Calculated properties

Within r2SCAN+rVV10, C4Cl3CoO4Si in R3 (-0.75% uniaxial strain along [11-20]) is found to have an electron effective mass m* of 6.57 m0.
hexagonal Sb2O3 in P6_3mc (at 12 GPa) was studied in DFT-r2SCAN, where its lattice constant a equals 7.238 Å, its lattice parameter c equals 5.549 Å, its theoretical density equals 7.692 g/cm³ and its average nearest-neighbor distance equals 2.058 Å. Experimentally, Sb2O3 (valentinite, Pccn) at ambient pressure has a density of 5.7 g/cm³.
Within DFT-r2SCAN, FeAlGe in Pnma is found to have a N(E) within ~0.4 eV of EF of 0.189 states/eV per atom, a spin polarisation of the electronic states near the Fermi level of 67.66 %, a modulus of rigidity (Hill average) of 88.23 GPa, a VRH Young's modulus of 221.0 GPa, a largest on-site spin moment of 1.313 μB and a ΔE relative to P4/nmm of 48.10 meV/atom.
Within PET-OMat-S (machine-learned potential), ScAuS2 in R-3m is found to have a volume of 19.4 Å^3/atom.
Within WC, rhombohedral chromium cobalt fluoride (CrCoF6) in R-3 is found to have a net spin moment of 0.12 μB per atom.
trigonal magnesium indium sulfide (MgIn2S3) in P-3m1 was studied in DFT-HSE06, where its E_form equals -0.74 eV per atom.
Within DFT (LDA), alpha′-Ag3In in Pm-3m is found to have a N(E) within ~0.2 eV of EF of 0.282 states/eV per atom and a ⟨vF⟩ of 12.54 10⁵ m/s.
Within DFT-PBEsol, Ba2TaSnO6 in P4/mmm is found to have a wavenumber of the lowest-lying optical phonon at the Brillouin zone centre (negative if imaginary) of -36.29 cm⁻¹.